According to vdW-DF-cx, trigonal ordered InAs₀.₂₅Sb₀.₇₅ (space group P3m1) has a density of states within about 0.2 eV of the Fermi energy of 0.046 states/eV per atom.